{"formula": "Al4 In1 Sb5", "sg": "Imm2", "case": "point defect O_Sb, 2b lattice site, (x, y, z) = (0, 0.5, 0.22), growth limit where this defect forms most easily", "xc": "r²SCAN+rVV10 with HSE06 band edges", "formation energy with Fermi level in mid gap [eV]": 2.29}